1. tetragonal Hf₂Zr₂MnFe₃ in P4mm, 2/2 SL: BEEF-vdW magnetic moment per atom 0.00 Bohr magnetons per atom
2. tetragonal Pt₂B in P4/mmm: MACE-MPA-0 (machine-learned potential) Hill shear modulus 63.02 GPa, VRH Young's modulus 175.2 GPa, maximum zone-centre vibrational frequency of the computational cell 269.9 cm^-1, isotropic Poisson ratio (VRH) 0.390
3. AlB2-type TaB2 in P6/mmm: RPA@r2SCAN heat of formation -0.67 eV per atom [measured: formation enthalpy -0.7227 eV/atom (hexagonal, 298 K)]
4. tetragonal AlGaSnBi₂ in P4/nmm, 1/1 SL: PET-OMAD-S (machine-learned potential) heat of formation 0.13 eV per atom